- Na₈UO₆ in R3̄, No. 148: r²SCAN+rVV10 N(EF) with SOC 0.18 per eV per atom
- AgTeO3 in P21/m, O vacancy, site 4f at 0.26 0.06 0.72: r²SCAN with HSE06 band edges (0/-2) defect level above the top of the valence band 1.76 eV, (0/-2) defect level below the bottom of the conduction band 0.93 eV